## HfZrO4 (space group Cmmm), Sc on Zr's site
DFT-r2SCAN results
distance from the Sc atom to its nearest neighbour, O (charge 0): 2.05 Å
displacement of the Sc atom from the lattice site (charge 0): 0.11 Å

## α-quartz silica, point defect Sc_Si
DFT-r2SCAN results
distance from the Sc atom to its nearest neighbour, O (charge +3): 1.89 Å
displacement of the Sc atom from the lattice site (charge +3): 2.21 Å